Computed values

[r2SCAN+U] copper nickel oxide (CuNi₃O₄) [Cmmm]: DOS effective mass md* of the conduction band = 8.2 m_0, effective density of states at the conduction band edge at room temperature = 5.9e+20 cm^-3, spacing of the two lowest conduction bands in the spin channel of the CBM = 1.60 eV, valence-band hole effective mass = 1.1 m_0, m*_DOS,h = 1.5 m_0, effective DOS Nv (T = 300 K) = 4.4e+19 cm^-3
[r2SCAN] Pb₂EuSbO₆ [R-3]: DOS effective mass md* of the conduction band = 7.5 m_0, effective density of states at the conduction band edge at room temperature = 5.2e+20 cm^-3, spacing of the two lowest conduction bands in the spin channel of the CBM = 2.70 eV, separation between Ec↑ and Ec↓ = 2.88 eV, valence-band hole effective mass = 2.4 m_0, m*_DOS,h = 7.9 m_0
[r2SCAN+rVV10] francium magnesium sulfide (Fr₂Mg₂S₃) [C2/m]: DOS effective mass md* of the conduction band = 0.28 m_0, effective density of states at the conduction band edge at room temperature = 3.6e+18 cm^-3, energy separation to the next conduction band = 1.40 eV, valence-band hole effective mass = 2.7 m_0, m*_DOS,h = 4.8 m_0, effective DOS Nv (T = 300 K) = 2.7e+20 cm^-3
[r2SCAN+rVV10] rubidium cerium neptunium sulfide (Rb₃Ce₃NpS₈) [R-3m]: DOS effective mass md* of the conduction band = 9.3 m_0, effective density of states at the conduction band edge at room temperature = 7.1e+20 cm^-3, spacing of the two lowest conduction bands in the spin channel of the CBM = 0.00 eV, separation between Ec↑ and Ec↓ = 0.77 eV, m*_DOS,h = 21 m_0, effective DOS Nv (T = 300 K) = 2.3e+21 cm^-3
[r2SCAN] silver bismuth tungsten oxide (AgBiW₂O₈) [I-4]: DOS effective mass md* of the conduction band = 4.9 m_0, effective density of states at the conduction band edge at room temperature = 2.8e+20 cm^-3, energy separation to the next conduction band = 0.71 eV, valence-band hole effective mass = 12 m_0, m*_DOS,h = 20 m_0, effective DOS Nv (T = 300 K) = 2.2e+21 cm^-3
[r2SCAN] thallium strontium lead oxide (Tl₂SrPbO₆) [R3]: DOS effective mass md* of the conduction band = 0.19 m_0, effective density of states at the conduction band edge at room temperature = 2.1e+18 cm^-3, energy separation to the next conduction band = 3.68 eV, valence-band hole effective mass = 7.8 m_0, m*_DOS,h = 18 m_0, effective DOS Nv (T = 300 K) = 1.9e+21 cm^-3
[r2SCAN+rVV10] sodium cadmium gold telluride (NaCdAuTe₂) [Pccm]: DOS effective mass md* of the conduction band = 0.35 m_0, effective density of states at the conduction band edge at room temperature = 5.2e+18 cm^-3, energy separation to the next conduction band = 0.87 eV, valence-band hole effective mass = 0.92 m_0, m*_DOS,h = 1.9 m_0, effective DOS Nv (T = 300 K) = 6.8e+19 cm^-3
[r2SCAN+rVV10] magnesium cadmium manganese telluride (MgCd₂MnTe₄) [Pmm2]: DOS effective mass md* of the conduction band = 0.23 m_0, effective density of states at the conduction band edge at room temperature = 2.7e+18 cm^-3, spacing of the two lowest conduction bands in the spin channel of the CBM = 0.35 eV, valence-band hole effective mass = 1.0 m_0, m*_DOS,h = 1.9 m_0, effective DOS Nv (T = 300 K) = 6.5e+19 cm^-3